Computed values

CaYMg (space group P4/nmm) was studied in r2SCAN meta-GGA, where its resistivity–mean free path product along the worst axis equals 206 ×10⁻¹⁶ Ω m². Hf3NbB4 (space group Amm2) was studied in r2SCAN meta-GGA, where its resistivity–mean free path product along the worst axis equals 19.7 ×10⁻¹⁶ Ω m². monoclinic Ca$_4$InGe (space group C2/c) was studied in r2SCAN meta-GGA, where its resistivity–mean free path product along the worst axis equals 337 ×10⁻¹⁶ Ω m². Ca2MgZn (space group Cmcm) was studied in r2SCAN meta-GGA, where its resistivity–mean free path product along the worst axis equals 24.4 ×10⁻¹⁶ Ω m². ScZr5N6 (space group C2/m) was studied in r2SCAN meta-GGA, where its resistivity–mean free path product along the worst axis equals 11.9 ×10⁻¹⁶ Ω m². Within r2SCAN meta-GGA, tetragonal Zr$_2$SiAsS$_2$ (space group P-4m2) is found to have a resistivity–mean free path product along the worst axis of 104 ×10⁻¹⁶ Ω m². orthorhombic ordered W$_{0.5}$Mo$_{0.5}$Co$_3$ (space group Pmm2) was studied in r2SCAN meta-GGA, where its resistivity–mean free path product along the worst axis equals 20.6 ×10⁻¹⁶ Ω m². monoclinic Mg$_4$Al$_3$ (space group C2/m) was studied in r2SCAN meta-GGA, where its resistivity–mean free path product along the worst axis equals 10.9 ×10⁻¹⁶ Ω m².